| compound | symmetry | method | net moment [μB per atom] |
|---|---|---|---|
| La4Rh | I4_1/amd | r2SCAN | 0.15 |
| Ti6RuBi2 | P-62m | r2SCAN | 0.00 |
| YSc3O | P2_1/c | r2SCAN | 0.00 |
| FeAl2I8 | C2/m | r2SCAN+U+rVV10 | 0.00 |
| Sc3Cr2Mn7 | C2 | r2SCAN | 0.00 |
| CsAgInF6 | Imma | r2SCAN | 0.00 |
| Cs5CrCl8 | Cmmm | r2SCAN+U+rVV10 | 0.21 |
| Rb2ZnPd3F12 | C2/m | r2SCAN | 0.00 |